DFT results

When CrTiF8 (I4/mcm) is calculated with r2SCAN+U+rVV10, the largest atomic magnetic moment is 1.58 μB, the volume magnetization μ_0M is 0.00 T and the energy gain of the FM state over the most stable alternative spin configuration is -26 meV per magnetic atom.